{"formula": "Ba3HfNb2O9", "sg": "P4/mmm", "xc": "LAK", "DOS within ~0.4 eV of E_F [states/eV per atom]": 0.180}
{"formula": "TaHfW2N4", "sg": "Cm", "xc": "r²SCAN", "DOS within ~0.4 eV of E_F [states/eV per atom]": 0.254, "E_rel (reference: Pmm2 ordering, 44% unlike pairs) [meV/atom]": -4.452}
{"formula": "IrCo", "sg": "R-3m", "xc": "PBEsol", "DOS within ~0.4 eV of E_F [states/eV per atom]": 1.289, "maximum local spin moment [Bohr magnetons]": 1.449}
{"formula": "Cu6InAuS4", "sg": "R-3", "case": "-1.5% biaxial strain in the (10-10) plane", "xc": "PBEsol", "remark": "doubtful", "DOS within ~0.4 eV of E_F [states/eV per atom]": 0.223}
{"formula": "ordered Si1.5Ge0.5C", "sg": "Cm", "xc": "PBE", "DOS within ~0.4 eV of E_F [states/eV per atom]": 0.168}
{"formula": "C14 TaMn2", "case": "+1.6% biaxial strain in the (0001) plane, other dimensions held", "xc": "LDA", "DOS within ~0.4 eV of E_F [states/eV per atom]": 1.489}
{"formula": "ordered Ta0.5Nb0.5W", "sg": "Pm", "xc": "PBE", "DOS within ~0.4 eV of E_F [states/eV per atom]": 0.711, "ΔE relative to the P2/m configuration [meV/atom]": -3.747}
{"formula": "MnCoP", "sg": "Pnma", "xc": "PW91", "DOS within ~0.4 eV of E_F [states/eV per atom]": 0.528, "degree of spin polarisation around E_F [%]": -13.91, "maximum local spin moment [Bohr magnetons]": 2.511}
{"formula": "InSb", "sg": "Pmmn", "xc": "PW91", "DOS within ~0.4 eV of E_F [states/eV per atom]": 0.569}
{"formula": "SnW2MoS8", "sg": "P3m1", "case": "-2% uniaxial strain along [11-20]", "xc": "PBE+D3(BJ)", "DOS within ~0.4 eV of E_F [states/eV per atom]": 0.089, "energy difference ΔE with respect to the unstrained lattice [meV/atom]": 4.657, "uniaxial stress (tension positive) [GPa]": -3.938}
{"formula": "HfV5CN5", "sg": "P3m1", "case": "-3.6% biaxial strain in the (0001) plane", "xc": "RPBE", "DOS within ~0.4 eV of E_F [states/eV per atom]": 0.544, "energy difference ΔE with respect to the unstrained lattice [meV/atom]": 40.89, "average in-plane stress (σ_xx + σ_yy)/2 (tensile > 0) [GPa]": -20.29}
{"formula": "Sb2S", "sg": "Cmce", "xc": "PBEsol", "DOS within ~0.4 eV of E_F [states/eV per atom]": 0.467}
{"formula": "FeSi2", "sg": "Fmmm", "case": "on the lattice of FeGe2", "xc": "PBEsol", "DOS within ~0.4 eV of E_F [states/eV per atom]": 0.454, "maximum local spin moment [Bohr magnetons]": 1.260}
{"formula": "Ta6C5", "sg": "C2/m", "case": "on the lattice of W6C5", "xc": "PBEsol", "DOS within ~0.4 eV of E_F [states/eV per atom]": 0.284}
{"formula": "Ti4Pt3CoSi8", "sg": "Pm", "xc": "PBE", "DOS within ~0.4 eV of E_F [states/eV per atom]": 0.627}
{"formula": "KNb4O5F", "sg": "P4/mmm", "case": "+1.8% shear strain between [100] and [001]", "xc": "LDA", "DOS within ~0.4 eV of E_F [states/eV per atom]": 0.243}